{"formula": "Ca2LaTaO6", "sg": "#12", "xc": "HSE06", "volume [Å³ per atom]": 14.3}
{"formula": "Mg3NiSc4", "sg": "Im-3m", "xc": "PBEsol", "density of states within about 0.4 eV of the Fermi level [states/eV per atom]": 0.919, "shear modulus (Hill average) [GPa]": 34.27, "Young's modulus (Hill average) [GPa]": 86.87, "highest zone-centre vibration of the computed cell [cm⁻¹]": 308.0, "Poisson's ratio (Hill average)": 0.268, "longitudinal speed of sound in a polycrystal [km/s]": 5.827}
{"formula": "TiNbSi2", "sg": "#26", "xc": "vdW-DF3-opt1", "density of states within about 0.2 eV of the Fermi level [states/eV per atom]": 0.569}
{"formula": "Pt2Cu3", "sg": "#166", "case": "-2.4% biaxial strain in the (0001) plane", "xc": "SevenNet-l3i5 (machine-learned potential)", "remark": "without LO-TO splitting", "top optical phonon [cm⁻¹]": 247}
{"formula": "Cd3HgSb4As4", "sg": "R3m", "xc": "r2SCAN-L", "density of states within about 0.4 eV of the Fermi level [states/eV per atom]": 0.384}
{"formula": "Mg4IrCu", "sg": "#97", "case": "at 7.5 GPa", "xc": "HISS", "volume [Å³ per atom]": 16.6}
{"formula": "Fe9Ge", "sg": "#12", "case": "at 5 GPa", "xc": "PBEsol", "volume [Å³ per atom]": 10.8}
{"formula": "Pd2ZnAl", "sg": "Fm-3m", "xc": "HSE06", "volume [Å³ per atom]": 14.2}
{"formula": "NbCoPb", "sg": "F-43m", "xc": "PET-OMat-S (machine-learned potential)", "shear modulus (Hill average) [GPa]": 54.62, "Young's modulus (Hill average) [GPa]": 143.8, "elastic constant C11 [GPa]": 238.7, "elastic constant C12 [GPa]": 75.84, "elastic constant C44 [GPa]": 41.59, "Poisson's ratio (Hill average)": 0.316}
{"formula": "Ir3Al5", "sg": "#10", "xc": "r2SCAN", "computed band gap [eV]": 0.00}
{"formula": "HgAlSeI", "sg": "#156", "xc": "PBEsol", "remark": "doubtful: it relaxed to a cell whose proportions differ from the given one's by over 8%", "bulk modulus [GPa]": 18}
{"formula": "ordered YSc0.5In0.5N2", "sg": "#99", "case": "-1% biaxial strain in the (001) plane", "xc": "TASK", "computed smallest direct gap [eV]": 1.335}